Calculated properties

According to r2SCAN+rVV10, a surface O atom (bonded to 2 Hf; 0.5 Å below the surface's top heavy atom; one of 2 alike) of bare a-HfO2 (remark: one small patch, and a learned potential made the glass) has a shortest O–Hf bond length of 1.97 Å and a longest O–Hf bond length of 2.01 Å.